First-principles data

* AlEt3 adsorbed on bare W(110), coverage 0.88 per nm², reacted: split into AlC2H5 (on W) and 2 × C2H5 (on W), 2 Al-C bonds opened: r2SCAN+rVV10 (remark: this method missed its lab check; counts from the monomer, though the vapour can be largely dimers; other products may be lower) energy of reactive adsorption from the gas phase, negative for exothermic adsorption -4.15 eV
* oxygen vacancy (V_O) in amorphous gallium zinc oxide with Ga:Zn = 5:1, realization no. 1 of the 174-atom cell: HSE06 (relaxed in HSE06) (remark: a learned potential made the glass; not checked against measurements; corrected for the glass's own relaxation; a lower path may be missing) long-range migration enthalpy Em from the ground-state site, q = +2 1.96 eV
* cubic CaF2 (Fm-3m), interstitial nitrogen atom (N_i), using elemental reference phases for the atomic chemical potentials: DFT-HSE06 (remark: a lower state may be missing; not checked against measurements) formation energy (EF = Eg/2) 7.12 eV, equilibrium charge state for a mid-gap Fermi level 0.00 e, formation energy E_f of the defect with charge +3 for a Fermi level at the top of the valence band 0.83 eV, formation energy E_f of the defect with charge +2 for a Fermi level at the top of the valence band 1.25 eV, formation energy E_f of the defect with charge +1 for a Fermi level at the top of the valence band 3.29 eV, formation energy E_f of the defect with charge 0 for a Fermi level at the top of the valence band 7.12 eV
* free-standing rutile (P42/mnm) SnO2(001) slab with 10 cation layers, clean slab: one-shot HSE06 on r2SCAN+rVV10 orbitals and geometries (remark: not checked against measurements; a one-shot gap may be too wide; the k-mesh can miss a band edge) depth of the bulk conduction band minimum below the mean vacuum level of the two faces 4.62 eV
* bismuth ad-atom on a single freestanding sheet of 2H-phase MoSe2: dielectric-dependent range-separated hybrid r2SCAN (remark: the defect holds the carrier little better than the perfect sheet does; such values missed their lab check) acceptor level (-/0) above Ev 2.49 eV, acceptor level (-/0) below Ec -0.05 eV, (0/-1) transition level referenced to vacuum -3.50 eV
* amorphous In-Zn oxide (In:Zn = 1:3), O atom (neighbours Zn at 1.89 Å (which has 4 O), Zn at 1.90 Å (4 O), Zn at 1.93 Å (4 O)), defect-free, quenched sample 3, 1 eV broadening, energy scale calibrated to ZnO's measured peak: r2SCAN with a full core hole (remark: not checked against measurements; a learned potential made the glass) O K-edge σ_abs at peak 1 of 4 0.94 Mb, O K-edge XANES peak height (absolute cross section, 2nd of 4 peaks) 0.94 Mb, σ_abs at the 3rd of 4 O K-edge peaks 0.45 Mb, σ_peak (O K-edge, peak 4 of 4) 0.42 Mb
* short-circuited thin-film capacitor of (001)-oriented P4mm BaTiO3 contacted by the RuO2 planes of two SrRuO3(001) electrodes, 17 cation planes thick, ending in BaO, cubic perovskite SrRuO3 strained to fit the film, abrupt single-domain model, with Pb in place of all the outermost cations at its top interface, polarized away from the top interface: RPBE on r2SCAN+rVV10 geometries (remark: not checked against measurements; a band edge is near the Fermi level in r2SCAN+rVV10, so carriers may spill into the film) out-of-plane electric field Ez inside the film (negative if antiparallel to P) -2.0 MV/cm
* AlN, nitrogen-site carbon (CN), charge +1, spin 1, about C1 symmetry, nucleus: Al with 3 N at 1.84 to 1.87 Å and 1 C at 2.06 Å, 2.06 Å from the atom with the most spin: r2SCAN on HSE06 geometries ²⁷Al quadrupolar coupling constant 10.5 MHz, Voronoi spin population of the atom 0.054 electrons